Task: estimate the r²SCAN + SOC result for electrons in Ba4AsPO [Cmcm] (remark: The undoped crystal's own electrons and holes change the coefficient by 10 μV/K or more up to 10¹⁸ per cm³ at 900 K, and the second set's often at heavier doping and lower temperature too. Those values hang on the gap, and on giving electrons and holes the same relaxation time. r2SCAN usually makes a gap too narrow. HSE06 gives these bands a gap of 1.19 eV).
Answer: highest power factor over relaxation time (with a coefficient of at least 100 microvolt per K, 900 K) 12 ×10¹⁰ W/(m K² s)

Q: What does r²SCAN + SOC give for hole transport in KSb2 [C2/m] (remark: The undoped crystal's own electrons and holes change the coefficient by 10 μV/K or more up to 10¹⁹ per cm³ at 600 K and up to 10²⁰ at 900 K, and the second set's often at heavier doping and lower temperature too. Those values, of which some even have their sign reversed, hang on the gap, and on giving electrons and holes the same relaxation time. r2SCAN usually makes a gap too narrow. HSE06 gives these bands a gap of 0.64 eV)?
A: The highest power factor over relaxation time (300 K) is 22 ×10¹⁰ W/(m K² s), the highest power factor over relaxation time (600 K) is 38 ×10¹⁰ W/(m K² s) and the highest power factor over relaxation time (900 K) is 47 ×10¹⁰ W/(m K² s).

Q: What does r²SCAN + SOC give for electron transport in CuInS5Zn3 [P1]?
A: The highest power factor over relaxation time (300 K) is 1.7 ×10¹⁰ W/(m K² s), the highest power factor over relaxation time (600 K) is 4.6 ×10¹⁰ W/(m K² s) and the highest power factor over relaxation time (900 K) is 7.9 ×10¹⁰ W/(m K² s).

Task: estimate the r²SCAN + SOC result for electron transport in AgF10PXe2 [I4/mcm].
Answer: highest power factor over relaxation time (with a coefficient of at least 100 microvolt per K, 300 K) 8.5 ×10¹⁰ W/(m K² s)

Q: What does r²SCAN + SOC give for hole transport in Ag2AlInSe4 [I-4] (remark: The undoped crystal's own electrons and holes change the coefficient by 10 μV/K or more up to 10¹⁸ per cm³ at 900 K, and the second set's often at heavier doping and lower temperature too. Those values hang on the gap, and on giving electrons and holes the same relaxation time. r2SCAN usually makes a gap too narrow. HSE06 gives these bands a gap of 1.57 eV)?
A: The highest power factor over relaxation time (300 K) is 15 ×10¹⁰ W/(m K² s), the highest power factor over relaxation time (600 K) is 34 ×10¹⁰ W/(m K² s) and the highest power factor over relaxation time (900 K) is 45 ×10¹⁰ W/(m K² s).

Q: What does r²SCAN + SOC give for electron transport in defect zinc-blende P4Si3 (remark: The undoped crystal's own electrons and holes change the coefficient by 10 μV/K or more up to 10¹⁸ per cm³ at 600 K and up to 10¹⁹ at 900 K, and the second set's often at heavier doping and lower temperature too. Those values hang on the gap, and on giving electrons and holes the same relaxation time. r2SCAN usually makes a gap too narrow. HSE06 gives these bands a gap of 1.02 eV)?
A: The highest power factor over relaxation time (with a coefficient of at least 100 microvolt per K, 600 K) is 25 ×10¹⁰ W/(m K² s).

Q: What does HSE06 + SOC give for electron transport in BiLaS3 [P2_1/m]?
A: The highest power factor over relaxation time (300 K) is 4.4 ×10¹⁰ W/(m K² s), the highest power factor over relaxation time (600 K) is 12 ×10¹⁰ W/(m K² s) and the highest power factor over relaxation time (900 K) is 18 ×10¹⁰ W/(m K² s).

Task: estimate the HSE06 + SOC result for hole transport in C6H4CdN4S2 [P2_1/m].
Answer: highest power factor over relaxation time (300 K) 13 ×10¹⁰ W/(m K² s), highest power factor over relaxation time (600 K) 19 ×10¹⁰ W/(m K² s) and highest power factor over relaxation time (900 K) 20 ×10¹⁰ W/(m K² s)

Task: estimate the r²SCAN + SOC result for holes in CuInS2 [R3m] (remark: The undoped crystal's own electrons and holes change the coefficient by 10 μV/K or more up to 10²⁰ per cm³ at 300 K, up to 10²⁰ at 600 K and up to 10²¹ at 900 K, and the second set's often at heavier doping and lower temperature too. Those values, of which some even have their sign reversed, hang on the overlap, and on giving electrons and holes the same relaxation time. r2SCAN can close a real gap. HSE06 gives these bands a gap of 0.02 eV).
Answer: highest power factor over relaxation time (with a coefficient of at least 100 microvolt per K, 600 K) 20 ×10¹⁰ W/(m K² s)

Q: What does r²SCAN + SOC give for electron transport in HgC4N3H5Cl2 [P2_1/m]?
A: The highest power factor over relaxation time (300 K) is 4.3 ×10¹⁰ W/(m K² s), the highest power factor over relaxation time (600 K) is 11 ×10¹⁰ W/(m K² s) and the highest power factor over relaxation time (900 K) is 16 ×10¹⁰ W/(m K² s).

Q: What does HSE06 + SOC give for electrons in Al2Se5 [C2/m]?
A: The highest power factor over relaxation time (300 K) is 11 ×10¹⁰ W/(m K² s), the highest power factor over relaxation time (600 K) is 27 ×10¹⁰ W/(m K² s) and the highest power factor over relaxation time (900 K) is 37 ×10¹⁰ W/(m K² s).

Task: estimate the r²SCAN + SOC result for electrons in Cu2MgSiS4 [I-42m].
Answer: highest power factor over relaxation time (300 K) 17 ×10¹⁰ W/(m K² s), highest power factor over relaxation time (600 K) 48 ×10¹⁰ W/(m K² s) and highest power factor over relaxation time (900 K) 76 ×10¹⁰ W/(m K² s)

Q: What does r²SCAN + SOC give for electron transport in LiNaSe [Pnma]?
A: The highest power factor over relaxation time (300 K) is 2.1 ×10¹⁰ W/(m K² s), the highest power factor over relaxation time (600 K) is 5.6 ×10¹⁰ W/(m K² s) and the highest power factor over relaxation time (900 K) is 10 ×10¹⁰ W/(m K² s).

Q: What does r²SCAN + SOC give for hole transport in hexagonal dysprosium trihydroxide [P6_3/m]?
A: The highest power factor over relaxation time (300 K) is 5.0 ×10¹⁰ W/(m K² s), the highest power factor over relaxation time (600 K) is 17 ×10¹⁰ W/(m K² s) and the highest power factor over relaxation time (900 K) is 27 ×10¹⁰ W/(m K² s).

Q: What does HSE06 + SOC give for electron transport in Bi2Ca2Se5 [P-3m1]?
A: The highest power factor over relaxation time (300 K) is 2.0 ×10¹⁰ W/(m K² s), the highest power factor over relaxation time (600 K) is 6.1 ×10¹⁰ W/(m K² s) and the highest power factor over relaxation time (900 K) is 11 ×10¹⁰ W/(m K² s).

Q: What does HSE06 + SOC give for hole transport in AuCs3Ge4 [Pmmn]?
A: The highest power factor over relaxation time (300 K) is 24 ×10¹⁰ W/(m K² s), the highest power factor over relaxation time (600 K) is 61 ×10¹⁰ W/(m K² s) and the highest power factor over relaxation time (900 K) is 94 ×10¹⁰ W/(m K² s).

Task: estimate the HSE06 + SOC result for hole transport in B2CaLi4O6 [Pnnm] (remark: The holes are so heavy that they may hop rather than move in bands, which the calculation assumes).
Answer: highest power factor over relaxation time (300 K) 13 ×10¹⁰ W/(m K² s), highest power factor over relaxation time (600 K) 15 ×10¹⁰ W/(m K² s) and highest power factor over relaxation time (900 K) 16 ×10¹⁰ W/(m K² s)

Task: estimate the HSE06 + SOC result for hole transport in As4BeSn2Zn [I-42m].
Answer: highest power factor over relaxation time (with a coefficient of at least 100 microvolt per K, 300 K) 4.5 ×10¹⁰ W/(m K² s) and highest power factor over relaxation time (with a coefficient of at least 100 microvolt per K, 600 K) 25 ×10¹⁰ W/(m K² s)

Q: What does HSE06 + SOC give for hole transport in AgAsIn2S2 [I-4m2]?
A: The highest power factor over relaxation time (300 K) is 9.3 ×10¹⁰ W/(m K² s), the highest power factor over relaxation time (600 K) is 28 ×10¹⁰ W/(m K² s) and the highest power factor over relaxation time (900 K) is 48 ×10¹⁰ W/(m K² s).

Q: What does r²SCAN + SOC give for electron transport in AlNaSe2 [I4/mcm]?
A: The highest power factor over relaxation time (with a coefficient of at least 100 microvolt per K, 600 K) is 5.2 ×10¹⁰ W/(m K² s) and the highest power factor over relaxation time (with a coefficient of at least 100 microvolt per K, 900 K) is 12 ×10¹⁰ W/(m K² s).

Task: estimate the r²SCAN + SOC result for electron transport in Ca2O5W [C2].
Answer: highest power factor over relaxation time (300 K) 8.0 ×10¹⁰ W/(m K² s), highest power factor over relaxation time (600 K) 13 ×10¹⁰ W/(m K² s) and highest power factor over relaxation time (900 K) 14 ×10¹⁰ W/(m K² s)

Q: What does HSE06 + SOC give for electron transport in AlCuSeTe [I2_12_12_1]?
A: The highest power factor over relaxation time (with a coefficient of at least 100 microvolt per K, 600 K) is 4.7 ×10¹⁰ W/(m K² s) and the highest power factor over relaxation time (with a coefficient of at least 100 microvolt per K, 900 K) is 10 ×10¹⁰ W/(m K² s).

Task: estimate the HSE06 + SOC result for electron transport in monoclinic cobalt diarsenide.
Answer: highest power factor over relaxation time (with a coefficient of at least 100 microvolt per K, 300 K) 31 ×10¹⁰ W/(m K² s)

Q: What does r²SCAN + SOC give for electron transport in C10H12O14Y2 [P-1] (remark: The electrons are so heavy that they may hop rather than move in bands, which the calculation assumes)?
A: The highest power factor over relaxation time (300 K) is 0.47 ×10¹⁰ W/(m K² s), the highest power factor over relaxation time (600 K) is 0.24 ×10¹⁰ W/(m K² s) and the highest power factor over relaxation time (900 K) is 0.16 ×10¹⁰ W/(m K² s).

Task: estimate the HSE06 + SOC result for electron transport in Al3LaO6 [C2/c].
Answer: highest power factor over relaxation time (300 K) 5.5 ×10¹⁰ W/(m K² s), highest power factor over relaxation time (600 K) 16 ×10¹⁰ W/(m K² s) and highest power factor over relaxation time (900 K) 30 ×10¹⁰ W/(m K² s)

Q: What does HSE06 + SOC give for holes in SnSiF6 [Fm-3m]?
A: The highest power factor over relaxation time (300 K) is 30 ×10¹⁰ W/(m K² s), the highest power factor over relaxation time (600 K) is 43 ×10¹⁰ W/(m K² s) and the highest power factor over relaxation time (900 K) is 49 ×10¹⁰ W/(m K² s).

Q: What does r²SCAN + SOC give for hole transport in Ba2FN [R-3m] (remark: The undoped crystal's own electrons and holes change the coefficient by 10 μV/K or more up to 10¹⁹ per cm³ at 900 K, and the second set's often at heavier doping and lower temperature too. Those values, of which some even have their sign reversed, hang on the gap, and on giving electrons and holes the same relaxation time. r2SCAN usually makes a gap too narrow. HSE06 gives these bands a gap of 1.89 eV)?
A: The highest power factor over relaxation time (300 K) is 24 ×10¹⁰ W/(m K² s), the highest power factor over relaxation time (600 K) is 28 ×10¹⁰ W/(m K² s) and the highest power factor over relaxation time (900 K) is 30 ×10¹⁰ W/(m K² s).

Q: What does r²SCAN + SOC give for electron transport in AgAlHg2Te4 [I-42m] (remark: The undoped crystal's own electrons and holes change the coefficient by 10 μV/K or more up to 10¹⁸ per cm³ at 600 K and up to 10¹⁸ at 900 K, and the second set's often at heavier doping and lower temperature too. Those values hang on the gap, and on giving electrons and holes the same relaxation time. r2SCAN usually makes a gap too narrow. HSE06 gives these bands a gap of 0.74 eV)?
A: The highest power factor over relaxation time (300 K) is 2.4 ×10¹⁰ W/(m K² s), the highest power factor over relaxation time (600 K) is 8.3 ×10¹⁰ W/(m K² s) and the highest power factor over relaxation time (900 K) is 16 ×10¹⁰ W/(m K² s).

Task: estimate the r²SCAN + SOC result for hole transport in Ba2MgO6Se [Fm-3m].
Answer: highest power factor over relaxation time (300 K) 34 ×10¹⁰ W/(m K² s), highest power factor over relaxation time (600 K) 56 ×10¹⁰ W/(m K² s) and highest power factor over relaxation time (900 K) 64 ×10¹⁰ W/(m K² s)

Q: What does r²SCAN + SOC give for electrons in LiAlSi [F-43m] (remark: The undoped crystal's own electrons and holes change the coefficient by 10 μV/K or more up to 10¹⁹ per cm³ at 600 K and up to 10²⁰ at 900 K, and the second set's often at heavier doping and lower temperature too. Those values, of which some even have their sign reversed, hang on the gap, and on giving electrons and holes the same relaxation time. r2SCAN usually makes a gap too narrow. HSE06 gives these bands a gap of 0.47 eV)?
A: The highest power factor over relaxation time (300 K) is 7.8 ×10¹⁰ W/(m K² s), the highest power factor over relaxation time (600 K) is 21 ×10¹⁰ W/(m K² s) and the highest power factor over relaxation time (900 K) is 47 ×10¹⁰ W/(m K² s).

Q: What does r²SCAN + SOC give for electron transport in Al3C3Y [P6_3/mmc] (remark: The undoped crystal's own electrons and holes change the coefficient by 10 μV/K or more up to 10¹⁸ per cm³ at 300 K, up to 10¹⁹ at 600 K and up to 10²⁰ at 900 K, and the second set's often at heavier doping and lower temperature too. Those values hang on the gap, and on giving electrons and holes the same relaxation time. r2SCAN usually makes a gap too narrow. HSE06 gives these bands a gap of 0.60 eV)?
A: The highest power factor over relaxation time (300 K) is 10 ×10¹⁰ W/(m K² s), the highest power factor over relaxation time (600 K) is 30 ×10¹⁰ W/(m K² s) and the highest power factor over relaxation time (900 K) is 54 ×10¹⁰ W/(m K² s).

Task: estimate the r²SCAN + SOC result for hole transport in pseudobrookite-type Ga2O5Ti.
Answer: highest power factor over relaxation time (300 K) 16 ×10¹⁰ W/(m K² s), highest power factor over relaxation time (600 K) 36 ×10¹⁰ W/(m K² s) and highest power factor over relaxation time (900 K) 48 ×10¹⁰ W/(m K² s)